## Si: silicon with 2 C and 1 O added, and 2 Si removed, structure a6b3d6
PBEsol results
energy from the start: -1.64 eV